Computed values

[HSE06 with spin–orbit coupling] CdMg2TeSe2 (Cmc21), hole carriers: peak thermoelectric power factor per relaxation time at room temperature = 7.3 ×10¹⁰ W/(m K² s), peak thermoelectric power factor per relaxation time at 600 K = 16 ×10¹⁰ W/(m K² s), peak thermoelectric power factor per relaxation time at 900 K = 21 ×10¹⁰ W/(m K² s)
[HSE06 with spin–orbit coupling] Ruddlesden–Popper Ti3La2Li2O10, n-type carriers: peak thermoelectric power factor per relaxation time at room temperature = 4.5 ×10¹⁰ W/(m K² s), peak thermoelectric power factor per relaxation time at 600 K = 10 ×10¹⁰ W/(m K² s), peak thermoelectric power factor per relaxation time at 900 K = 17 ×10¹⁰ W/(m K² s)